{"formula": "monoclinic YAgSSe", "sg": "No. 4", "xc": "optPBE-vdW", "remark": "without LO-TO splitting", "top zone-centre optical mode [cm-1]": 274}
{"formula": "orthorhombic Sc2HfPd3Ge3", "sg": "No. 38", "case": "(010) facet, thickness t = 5.8 Å", "xc": "DFT-HSE06", "D(E) averaged from about 0.2 eV below to about 0.2 eV above EF [states/eV per atom]": 0.454}
{"formula": "hexagonal diamond silicon", "sg": "No. 194", "case": "Nb at a substitutional site (Nb_Si), 1 in every 36 substituted", "xc": "DFT-PBEsol", "calculated energy gap between occupied and unoccupied states [eV]": 0.000}
{"formula": "rhombohedral TiMo5Al2", "sg": "No. 166", "case": "neutral missing Mo atom (v_Mo) (next to 4 Al, 9 Mo and 1 Ti), cell size N_atoms = 32", "xc": "DFT-PBEsol", "D(E) averaged from about 0.4 eV below to about 0.4 eV above EF [states/eV per atom]": 0.832}
{"formula": "orthorhombic MgNi2O4", "sg": "No. 63", "case": "Sn substitutional on Ni (Sn_Ni), 1 in every 12 substituted", "xc": "BLYP", "D(E) averaged from about 0.4 eV below to about 0.4 eV above EF [states/eV per atom]": 0.333, "spin polarization P close to the Fermi level [%]": 25.94, "net μ_spin per cell [μ_B]": 11.92, "max. atomic spin moment ms [μ_B]": 1.014}
{"formula": "CaRh2Ge2", "sg": "I4/mmm", "case": "(100) surface, 8.2 Å film", "xc": "DFT-r2SCAN", "D(E) averaged from about 0.2 eV below to about 0.2 eV above EF [states/eV per atom]": 0.389}
{"formula": "Ti2CuAl", "sg": "P3m1", "case": "Si substituting for Al (next to 6 Al, 3 Cu and 3 Ti), 1 in 8", "xc": "DFT-HSE06", "remark": "doubtful: the cell isn't fully relaxed", "substitutional energy [eV]": 0.20}
{"formula": "MnAl2Ge", "case": "(001) thin film, film thickness ~8 Å, plane indexed on the ordered lattice, Tl replacing the outermost Al atoms", "xc": "DFT-HSE06", "D(E) averaged from about 0.2 eV below to about 0.2 eV above EF [states/eV per atom]": 0.292, "spin polarization P close to the Fermi level [%]": -9.53, "max. atomic spin moment ms [μ_B]": 3.599}
{"formula": "orthorhombic Zr3Ni4Sb2As2", "sg": "No. 42", "case": "neutral missing Sb atom (v_Sb), cell size N_atoms = 33", "xc": "r²SCAN+rVV10", "calculated energy gap between occupied and unoccupied states [eV]": 0.000}
{"formula": "monoclinic Ta2Te3", "sg": "No. 12", "case": "atomically thin sheet, 2L", "xc": "r²SCAN+D3(BJ)", "nearest-neighbor distance averaged over all atoms [Å]": 2.797, "separation of the outermost nuclei along the surface normal [Å]": 12.15, "avg. interlayer spacing [Å]": 7.248}
{"formula": "Y4SiPTeSe", "sg": "P2/m", "xc": "DFT (LDA)", "calculated E_gap [eV]": 0.00}
{"formula": "orthorhombic NiTeO4", "sg": "No. 74", "case": "neutral Li interstitial (Li_i), 24-atom supercell, elemental reference states", "xc": "DFT-HSE06", "remark": "not the ground state; doubtful: it includes the strain energy of another functional's geometry", "formation enthalpy [eV]": -2.59}
{"formula": "distorted perovskite strontium hafnium sulfide", "case": "Pb substitutional on Sr (Pb_Sr), 1 in every 8 substituted", "xc": "DFT-HSE06", "calculated largest spacing between adjacent energy levels near the Fermi level [eV]": 2.273, "calculated energy gap between occupied and unoccupied states [eV]": 2.273}
{"formula": "monoclinic Sc3SbSe2", "sg": "No. 15", "case": "(010) facet, thickness t = 5.9 Å", "xc": "DFT-PBEsol", "calculated E_gap [eV]": 0.00}
{"formula": "orthorhombic Sn4Ge3Si5", "sg": "No. 25", "case": "neutral antisite Ge on the Sn sublattice (Ge_Sn) (site 2 of 4), 24-atom supercell, elemental reference states", "xc": "MACE-MPA-0 (machine-learned potential)", "formation enthalpy [eV]": -0.13}
{"formula": "Cu3Au-type PtCu3", "case": "Re substitutional on Cu (Re_Cu), 1 in every 24 substituted", "xc": "DFT-r2SCAN", "substitutional energy [eV]": 1.33}
{"formula": "orthorhombic PtNi2", "sg": "No. 63", "case": "(010) facet, thickness t = 11.0 Å", "xc": "DFT-r2SCAN", "calculated E_gap [eV]": 0.00}
{"formula": "monoclinic Sc2CoSiGe", "sg": "No. 12", "case": "(010) facet, thickness t = 3.9 Å", "xc": "DFT-r2SCAN", "workfunction [eV]": 3.92}
{"formula": "La2S3", "sg": "C2/m", "xc": "r²SCAN+SOC", "remark": "doubtful: it includes the strain energy of another functional's geometry", "formation energy per atom [eV atom⁻¹]": -2.42, "observed": "La2S3 (phase not stated): formation enthalpy -289 kcal/mol (298 K)"}
{"formula": "Co3PtNi2", "case": "(100) film, about 11 Å thick (on the ordered crystal's own axes)", "xc": "DFT-PBEsol", "workfunction [eV]": 4.57}
{"formula": "orthorhombic LaZnAl", "sg": "No. 62", "case": "(100) facet, thickness t = 11.5 Å", "xc": "HISS", "workfunction [eV]": 4.15}
{"formula": "cubic Ti3Ga2N", "sg": "No. 213", "case": "(001) facet, thickness t = 6.8 Å", "xc": "DFT-PBEsol", "workfunction [eV]": 3.78}
{"formula": "Al3N2As", "sg": "P63mc", "case": "Mg substituting for Al (next to 4 N), 1 in 24", "xc": "LDA+SOC", "D(E) averaged from about 0.4 eV below to about 0.4 eV above EF [states/eV per atom]": 0.111}
{"formula": "monoclinic InBiS2", "sg": "No. 12", "case": "(010) facet, thickness t = 3.7 Å", "xc": "DFT-HSE06", "ionization energy [eV]": 5.73}
{"formula": "monoclinic Ag3Zn2F8", "sg": "No. 12", "case": "(110) facet, thickness t = 11.1 Å", "xc": "DFT-PBEsol", "remark": "doubtful: the gap is so narrow that the bands may be crossed or inverted", "calculated E_gap [eV]": 0.03}
{"formula": "tetragonal Rh3Ga", "sg": "No. 139", "case": "(100) facet, thickness t = 5.7 Å", "xc": "DFT (LDA)", "D(E) averaged from about 0.2 eV below to about 0.2 eV above EF [states/eV per atom]": 1.217}
{"formula": "FeNb2Te3S3", "sg": "Cm", "xc": "r²SCAN+rVV10", "D(E) averaged from about 0.4 eV below to about 0.4 eV above EF [states/eV per atom]": 0.314, "spin polarization P close to the Fermi level [%]": -4.60, "max. atomic spin moment ms [μ_B]": 2.674}
{"formula": "monoclinic ScIn2AlO6", "sg": "No. 12", "case": "As substitutional on O (As_O) (3-fold site), 1 in every 24 substituted", "xc": "TM", "remark": "doubtful: it includes the strain energy of another functional's geometry", "substitutional energy [eV]": 6.35}
{"formula": "orthorhombic SrTcO3", "sg": "No. 74", "case": "neutral missing O atom (v_O) (4-fold site), 30-atom supercell, elemental reference states", "xc": "DFT-HSE06", "remark": "doubtful: it includes the strain energy of another functional's geometry", "formation enthalpy [eV]": 3.99}
{"formula": "rhombohedral MgNiO3", "sg": "No. 148", "case": "(0001) facet, thickness t = 4.5 Å", "xc": "DFT-HSE06", "surface energy per unit area [J/m^2]": 1.05}
{"formula": "rhombohedral In3Se", "sg": "No. 166", "case": "(10-10) facet, thickness t = 5.7 Å", "xc": "HISS", "D(E) averaged from about 0.2 eV below to about 0.2 eV above EF [states/eV per atom]": 0.261}
{"formula": "Sr3V2O8", "sg": "R-3m", "case": "Sn substituting for V, 12.5% Sn", "xc": "DFT-HSE06", "remark": "doubtful: the cell's symmetry or starting geometry may have kept it from a lower structure", "max. atomic spin moment ms [μ_B]": 0.669}